Ag2Ga2TeS3 (space group C2) by r2SCAN => largest eigenvalue of κ_lat (r2SCAN, phonon BTE, T = 300 K) 0.73 W/m·K, isotopically pure average lattice thermal conductivity at 300 K (r2SCAN, BTE) 0.65 W/m·K, four-phonon scattering fraction for heat-carrying modes at 300 K from the Boltzmann transport equation with r2SCAN 23.8 %, r2SCAN BTE mean free path Λ_50 at 50% thermal conductivity accumulation at 300 K 6.6 nm, κ_ph,a (300 K, r2SCAN BTE) 0.69 W/m·K, κ_L along b at 300 K (r2SCAN, phonon BTE) 0.57 W/m·K
(1 0 7) Ta3W4GeSi13 surface (space group I4mm) by r2SCAN+rVV10 => γ_surf 2.48 J/m2
RbBa2GaTe4 (space group Pnma) by HSE06 => theoretical electronic band gap 2.43 eV
ZnV2O6 (space group Pbcn) by Meep, on r2SCAN with the gap of HSE06 => extinction ratio of the wire-grid polariser at a wavelength of 193 nm 29.1 dB, 193 nm transmittance as a wire-grid polarizer 28 %
RbKBaYSe3I (space group P21/m) by Meep, on r2SCAN with the gap of HSE06 (remark: a lower bound) => extinction ratio of the wire-grid polariser at a wavelength of 193 nm 64.4 dB
Si3C2 (space group I4_1/amd) by r2SCAN+rVV10 => average volume per atom 11.7 Å³ per atom
(12-32) Fe8Sn surface (space group R-3) by r2SCAN => γ_surf 2.10 J/m2
LaAg8Al4 (space group I4/mmm) by Meep, on r2SCAN => extinction ratio of the wire-grid polariser at a wavelength of 365 nm 23.1 dB, 365 nm transmittance as a wire-grid polarizer 65 %
ZnBe2Se2S (space group Imm2) by r2SCAN => average volume per atom 17.9 Å³ per atom
(2 0 -1) Ag3In8Ga surface (space group C2) by PBEsol => γ_surf 0.68 J/m2
LiSrYH4F2 (space group I4mm) by HSE06 => theoretical electronic band gap 2.10 eV
NbMoO4 (space group P-42_1m) by r2SCAN+U => shear modulus μ 87 GPa, modulus of elasticity 231 GPa
CsMgAlF6 (space group Imma) by r2SCAN => theoretical density 3.90 g/cm3, E_hull (compound itself excluded from the hull) -43 meV atom⁻¹, cohesive energy 5.01 eV per atom
Hf2WTe2 (space group I4/mmm) by r2SCAN+rVV10 => formation energy per atom -0.52 eV per atom
(1 1 4) SrCuB3As surface (space group I4/mmm) by r2SCAN => electron work function 3.92 eV
KAl3SnP4 (space group P3m1) by r2SCAN+rVV10 => formation energy per atom -0.61 eV per atom